Computed values

[DFT-r2SCAN] Ba₂NbIrO₆ in Fm-3m, No. 225, barium-site lanthanum, on 1 of 6 sublattice sites: substitutional energy = 0.27 eV
[DFT-r2SCAN] Ti3InN in Pm-3m, Si substituting for Ti, 1 in 24: substitutional energy = 2.58 eV
[MACE-MPA-0 (machine-learned potential)] WCo4Al in P-3m1, Mn substituting for Co (site 2 of 3), 1 in 24: substitutional energy = -0.26 eV
[DFT-HSE06] Hf₃Zr₂C₂N₃ in Cm, No. 8, carbon-site boron (next to 3 Hf and 3 Zr), on 1 of 6 sublattice sites (remark: doubtful: it includes the strain energy of another functional's geometry): substitutional energy = 0.98 eV
[HSE06+D3(BJ)] 1T-TiS2 in P-3m1, Cd substituting for Ti, 1 in 9: substitutional energy = 5.68 eV
[DFT-PBEsol] 1T-PtTe₂, platinum-site sodium, on 1 of 9 sublattice sites: substitutional energy = 1.34 eV
[r2SCAN+D3(BJ)] hexagonal GaTe in P63/mmc, Na substituting for Te, 1 in 16: substitutional energy = 1.68 eV
[mBEEF] AgZn₂GaSe₄ in Pm, No. 6, selenium-site phosphorus (next to 1 Ga and 3 Zn), on 1 of 16 sublattice sites (remark: doubtful: it includes the strain energy of another functional's geometry): substitutional energy = 1.04 eV
[DFT-HSE06] Nb3Au2 in I4/mmm, Y substituting for Au, 1 in 10: substitutional energy = 0.83 eV
[r2SCAN+SOC] InGa4As2Sb3 in R3m, P substituting for Sb (site 3 of 3), 1 in 9 (remark: doubtful: it includes the strain energy of another functional's geometry): substitutional energy = -0.30 eV
[DFT-PBEsol] Cu2ZnGeTe4 in I-42m, Pt substituting for Ge, 1 in 4 (remark: doubtful: it includes the strain energy of another functional's geometry): substitutional energy = 0.66 eV
[AM05] RhAl₃ in P6₃/mmc, No. 194, aluminum-site gallium (3-fold site), on 1 of 24 sublattice sites (remark: doubtful: it includes the strain energy of another functional's geometry): substitutional energy = 0.27 eV
[DFT-HSE06] Sc₂ZrS₃ in P6₃/mmc, No. 194, zirconium-site hafnium, on 1 of 6 sublattice sites (remark: doubtful: the cells may differ in a second way, such as a distortion that only some of them made, so their differences needn't come from the stated change): substitutional energy = 0.42 eV
[rMS-RPBEl] Nb₅Te₄ in I4/m, No. 87, niobium-site cadmium (12-fold site), on 1 of 15 sublattice sites (remark: doubtful: it includes the strain energy of another functional's geometry): substitutional energy = 2.03 eV
[r2SCAN+D3(BJ)] Hf2Ta2SSe7 in P3m1, Sc substituting for Ta (next to 3 S and 3 Se), 1 in 6: substitutional energy = -2.74 eV
[PET-MAD-S 1.6+D3(BJ) (machine-learned potential)] TiSn₄S₂Se₈ in P3m1, No. 156, sulfur-site arsenic (site 2 of 2), on 1 of 6 sublattice sites: substitutional energy = 1.97 eV
[MACE-MPA-0 (machine-learned potential)] body-centered cubic Ta, nickel on a lattice site, on 1 of 32 sublattice sites: substitutional energy = -0.13 eV
[DFT (LDA)] Pb₄SnSSe₄ in R3m, No. 160, sulfur-site arsenic, on 1 of 4 sublattice sites (remark: doubtful: it includes the strain energy of another functional's geometry): substitutional energy = 1.29 eV
[r2SCAN+rVV10] WO₃ in Pbcm, No. 57, oxygen-site nitrogen (site 1 of 3), on 1 of 24 sublattice sites: substitutional energy = 4.83 eV
[PET-MAD-S 1.6 (machine-learned potential)] Ti₄GaSiC₂ in P-6m2, No. 187, gallium-site mercury, on 1 of 4 sublattice sites: substitutional energy = 0.82 eV
[DFT (LDA)] In₄Ga₂AsSb₅ in P3m1, No. 156, indium-site tin (site 2 of 4), on 1 of 12 sublattice sites (remark: doubtful): substitutional energy = 0.55 eV
[DFT-r2SCAN] La6IrP2Se3 in P-1, Te substituting for Se (site 2 of 2), 1 in 9: substitutional energy = 0.98 eV
[DFT-PBEsol] Hf2Cr3Mn in R-3m, Ta substituting for Hf, 1 in 8: substitutional energy = 0.06 eV
[DFT-HSE06] CsNaSb in I4/mmm, No. 139, antimony-site bismuth, on 1 of 10 sublattice sites: substitutional energy = 0.16 eV
[DFT-PBEsol] EuBi2O4Br in P4/mmm, Y substituting for Eu, 1 in 4: substitutional energy = -1.63 eV
[r2SCAN+D3(BJ)] Ag₂HgBr₂I₂ in C2, No. 5, silver-site copper (site 1 of 2), on 1 of 10 sublattice sites: substitutional energy = 0.22 eV
[BEEF-vdW] Mg3Sc9O2 in P-3m1, Ni substituting for Mg (site 1 of 2), 1 in 6 (remark: doubtful: it includes the strain energy of another functional's geometry): substitutional energy = -0.07 eV
[DFT-PBEsol] Pt₂Si in I4/mmm, No. 139, platinum-site cobalt, on 1 of 16 sublattice sites (remark: doubtful: the cell's symmetry or starting geometry may have kept it from a lower structure): substitutional energy = 0.63 eV
[BEEF-vdW] Zr₆NbAu in C2/m, No. 12, gold-site gallium, on 1 of 4 sublattice sites (remark: doubtful: it includes the strain energy of another functional's geometry): substitutional energy = -0.34 eV
[DFT-HSE06] CaZn in P63/mmc, Li substituting for Zn (site 2 of 2), 1 in 16: substitutional energy = 0.56 eV
[DFT-HSE06] Na2Pd3O4 in Immm, Ga substituting for Pd (site 2 of 2), 1 in 12 (remark: doubtful: it includes the strain energy of another functional's geometry): substitutional energy = -0.77 eV
[DFT-PBEsol] TiRu₂IrCo₄ in C2/m, No. 12, cobalt-site rhodium (site 1 of 3), on 1 of 16 sublattice sites: substitutional energy = -0.24 eV